Computed values

1. bare copper(111), HfCl4 adsorbed, in-plane cell area 0.88 nm²: r2SCAN+rVV10 shortest distance from the molecule's Hf to the surface's Cu 2.51 angstrom, shortest distance from the molecule's Cl to the surface's Cu 2.43 angstrom, maximum relative elongation of the molecule's Hf–Cl bonds on adsorption 8 %, net molecular charge in the adsorbed state (Bader partitioning) -0.30 e